Simulation summary

an α-In2Se3-type monolayer of GaInS3 (S-Ga-S-In-S from the bottom), the polar form is the one with its fourfold metal below, in a form with sixfold metals and the middle anion centred (AbCaB), on the polar form's lattice / r2SCAN (remark: not checked against measurements) / energy relative to the polar form: 595.87 meV per 5-atom cell
2D α-In2Se3-like AlGaSe2Te with the bottom-to-top atomic sequence Se-Al-Te-Ga-Se, polarization-flipped form with the fourfold metal on top, at the lattice of the polar form with the fourfold metal at the bottom / r2SCAN+rVV10 (remark: not checked against measurements; the gap closes away from the polar form, so it's sensitive to the k-mesh; the polar form is unstable) / energy relative to the polar form: -355.60 meV per 5-atom cell
2D α-In2Se3-like AlGaSeTe2 with the bottom-to-top atomic sequence Te-Al-Se-Ga-Te, the polar form is the one with its fourfold metal below, in a form with sixfold metals and the middle anion off-centre, on its own relaxed lattice / LDA (remark: not checked against measurements; the gap closes away from the polar form, so it's sensitive to the k-mesh; the polar form is unstable) / energy relative to the polar form: -15.13 meV per 5-atom cell
an α-In2Se3-type monolayer of Al2S2Se (S-Al-S-Al-Se from the bottom), the polar form is the one with its fourfold metal below, in a form with the polarity reversed, on its own relaxed lattice / LDA (remark: not checked against measurements) / energy relative to the polar form: 57.42 meV per 5-atom cell